{"formula": "CuSnO2", "case": "sheet, in-plane εxx = εyy = +2.4%", "xc": "PET-OMAD-S (machine-learned potential)", "remark": "without LO-TO splitting", "highest Γ-point phonon frequency [1/cm]": 491}
{"formula": "orthorhombic TiTaMoAl9", "sg": "Fmm2", "xc": "MACE-MPA-0 (machine-learned potential)", "remark": "without LO-TO splitting", "highest Γ-point phonon frequency [1/cm]": 362}